Ga dangling bond (two Sb and one O neighbours) near the interface of Al$_2$O$_3$ on Ga-terminated GaSb(001), 0.2 Å into the GaSb from interface 1, the upper cation-terminated (001) face of GaSb against Al2O3, total charge 0, reaction: Ga• + H2O → Ga-OH + H; RPBE (remark: one path at one site in one model; more than one step, with one saddle converged; the released atom ends up bonded, not free; not checked against measurements); apparent reaction barrier measured from the isolated neutral dangling bond and gaseous H$_2$O 1.38 eV